crystal	space group	system	theory	remark	work function Φ [eV]	experiment
(101)-oriented HfRu₃Sc₂ surface	P4/mmm, No. 123	12.1 Å slab	SCAN+rVV10	-	3.7	-
(100)-oriented GeIrLaN surface	P4/nmm, No. 129	6.0 Å slab	HSE06 hybrid DFT	-	3.4	-
(311)-oriented face-centered cubic Pd surface	-	5.8 Å slab	vdW-DF-C09	-	5.0	Pd (Fm-3m): work function = 5.12 eV (given as minus the chemical potential of the bulk metal)
(100)-oriented Ag₂CuInS₄ surface	I4̄, No. 82	11.2 Å slab	HSEsol	-	5.8	-
(110)-oriented IrPtRh₂ surface	P4/mmm, No. 123	5.7 Å slab	TM	-	5.3	-
(010)-oriented AlCu₆Zn₅ surface	Cmmm, No. 65	12.6 Å slab	HSE06 hybrid DFT	-	4.7	-
(101̄0)-oriented hexagonal PdTe surface	-	3.6 Å slab	rev-vdW-DF2	-	4.9	-
Sc2Ag2C	-	(11-20) film, about 10 Å thick (on the ordered crystal's own axes), with Hf for the outermost Sc	DFT (PBEsol)	-	3.6	-
(100)-oriented AlCuZn₂ surface	Pmmn, No. 59	8.6 Å slab	HISS	-	4.6	-
(101̄0)-oriented Cu₄GaPd₇ surface	P3̄m1, No. 164	11.0 Å slab	r2SCAN+rVV10	-	4.8	-
(110)-oriented Ag₂Au₃ surface	P4/m, No. 83	18.0 Å slab	r2SCAN+D3(BJ)+SOC	-	4.5	-
(100)-oriented CuIr₂Sc₃ surface	Cmmm, No. 65	6.8 Å slab	HSE06 hybrid DFT	-	3.7	-
Ni₂Si	-	thin film exposing the (100) face, around 8 Å in thickness	DFT-LDA	-	5.0	-
(100)-oriented CaCo₂Sn₂ surface	I4/mmm, No. 139	8.3 Å slab	vdW-DF-cx+SOC	-	4.2	-
(010)-oriented Ba₂S₃Y surface	C2/m, No. 12	18.9 Å slab	r2SCAN+rVV10+SOC	-	2.4	-
AlAu₂LaZn	-	thin film exposing the (100) face, roughly 8 Å in thickness, outermost Al sites occupied by Ga	DFT (PBEsol)	-	3.8	-
(100)-oriented Al₅Co₄Ir surface	Cmmm, No. 65	8.1 Å slab	r2SCAN+rVV10	-	5.0	-
(001)-oriented r-Al₂Ti surface	-	18.1 Å slab	r2SCAN+rVV10	-	4.4	-
(112̄0)-oriented In₆Ni₃Pd surface	P3m1, No. 156	4.4 Å slab	r2SCAN meta-GGA	-	4.4	-
(110)-oriented AlCo₂Mo surface	P4/mmm, No. 123	9.5 Å slab	DFT-LDA	-	4.9	-
(001)-oriented Al₂GeLa₈ surface	C2/m, No. 12	20.1 Å slab	DFT-LDA	-	3.0	-
(110)-oriented BNi surface	I4₁/amd, No. 141	6.2 Å slab	DFT-LDA	-	5.7	-
PdAuIn2	P-3m1	(10-10) surface, 7.3 Å film	DFT (PBEsol)	-	4.0	-
(110)-oriented Mg₂Pd₃Zn surface	P4/mmm, No. 123	8.4 Å slab	DFT-LDA	-	4.0	-
ZrCoGe	P4/nmm	(100) surface, 13.3 Å film	r2SCAN+rVV10	-	3.9	-
(110)-oriented Cu₂Hf surface	I4/mmm, No. 139	11.5 Å slab	r2SCAN meta-GGA	-	4.4	-
(100)-oriented CFeLaN surface	P4/nmm, No. 129	5.4 Å slab	BLYP	doubtful	2.2	-
GdIr2Si2	I4/mmm	(100) surface, 6.1 Å film	r2SCAN meta-GGA	not the ground state	4.4	-
(111)-oriented Ga₂NSc₆ surface	Fm3̄m, No. 225	20.1 Å slab	DFT-LDA	-	4.0	-
(100)-oriented Hf₅N₄ surface	I4/m, No. 87	14.2 Å slab	BLYP	-	2.0	-
SrRh2As2	I4/mmm	(100) surface, 6.0 Å film	DFT (PBEsol)	-	4.1	-
(110)-oriented AuPdScZn surface	F4̄3m, No. 216	6.8 Å slab	DFT-LDA	-	3.9	-